Simulation summary

Compound	Space group	Case	Theory	Remark	Result
RbSiF$_5$	P$\bar{3}$m1, no. 164	(0001) surface	r²SCAN+rVV10	-	surface energy γ 0.10 J/m^2
AlAsO$_4$	P$\bar{4}$2$_1$m, no. 113	V$_{O}$[0] defect, O-rich	r2SCAN meta-GGA	-	ΔE$_f$ 3.82 eV
Pt$_2$Rh	I4/mmm, no. 139	-	r²SCAN+rVV10	-	K$_0$ 262 GPa
K$_5$As$_4$	P2$_1$/c, no. 14	-	r²SCAN+rVV10	-	ρ 2.67 g/cm³; signed distance to the hull of all other phases (positive above) 112 meV per atom; cohesive energy per atom 2.35 eV per atom; density of states at the Fermi energy 0.09 per eV per atom
BiAlRu$_3$Ti$_3$Na	I$\bar{4}$m2, no. 119	-	r2SCAN meta-GGA	-	formation energy -0.68 eV per atom
Ge5SbTe7	Cm	-	r²SCAN+rVV10	-	net spin moment 0.00 μ_B/atom
Tb2GaAlO6	P21/c	(010) surface, against: SiC	r2SCAN meta-GGA	about 0.5 eV less on a face of like energy; 4f levels left out	semilocal ionization energy 7.05 eV; semilocal EA 1.17 eV
TcMo$_3$W$_{24}$GeAs	P4mm, no. 99	-	r2SCAN meta-GGA	-	ρ 17.33 g/cm³; cohesive energy per atom 7.38 eV per atom; density of states at the Fermi energy 0.399 per eV per atom